First-principles data

* FeAl₁₅Sn₈O₃₂ in P1: r2SCAN meta-GGA E_form -2.60 eV per atom
* weberite-type Gd₃NbO₇ in Cmcm, (011) surface plane: HSE06, as a correction to r2SCAN+rVV10 (remark: the crystal distorts in a learned potential) HSE06 ionisation potential (IP) 6.98 eV, EA (HSE06, most stable surface) 2.69 eV
* Cu₂GaAlSe₄ in P222₁: r2SCAN meta-GGA E_form -0.66 eV per atom
* Mn6GeSi in P4/mmm: r2SCAN meta-GGA cell volume per atom 12.4 Å^3/atom
* ordered Zr₀.₇₅Ti₀.₂₅O₂ in Fmm2: r2SCAN meta-GGA cell volume per atom 11.1 Å^3/atom
* rhombohedral BaTiO₃: a fit to the RPA's screening (on r2SCAN's bands) range-separation parameter 1.45 Å⁻¹
* Rb₂Ga₂Se₃ in C2/m: r2SCAN+rVV10 G-modulus 17 GPa, Young's modulus E 43 GPa
* Ho₃ONSe₂ in C2/m: a fit to the RPA's screening (on r2SCAN's bands) range-separation parameter 1.29 Å⁻¹